DFT results

At the LAK ΔSCF on r2SCAN geometries level, an O atom (of a hydroxyl; neighbours In at 2.17 Å (which has 6 O), In at 2.19 Å (3 O); H at 1.048 Å; 1.05 Å from the defect) at interstitial H (charge -1; as a hydroxyl; nearest metals Ga at 2.2 Å, In at 2.6 Å, In at 2.6 Å, Zn at 2.9 Å and In at 3.4 Å) in a-InGaZnO$_4$ (cooling rate 270 K/ps) (remark: a learned potential made the glass; it may ionize in a larger cell; metals trap two of the electrons, and in HSE06 such forms are almost never as stable as charge +1; without the cell's charged background, about 0.2 eV higher per unit of positive charge) shows an E$_B$(O 1s) − ⟨E$_B$(O 1s, defect-free film)⟩ of 0.09 eV.
At the HSE06 ΔSCF on r2SCAN+rVV10 geometries level, an O atom (in C6H20HfLaN3O2; bonded to 2 H and La; donating an H bond to O) of the adsorbed product of the step La-O-H* + Hf(NMe2)4 → La-O-Hf(NMe2)3* + HNMe2 (earlier: LaCp3 binds at O-H and loses Cp as CpH, then H2O replaces the grafted group's Cp with OH, releasing CpH (twice)) on (101) face of alpha-cristobalite SiO$_2$ carrying 4.9 hydroxyls per square nanometre as single silanols (0.61 nm⁻² coverage) (remark: not checked against measurements; the product may have lower forms; less sure, as electrons probably drifted into a level that the hole pulls down) shows a ΔE$_B$(O 1s) relative to O bound to 2 H in H$_2$O(g) of -0.33 eV.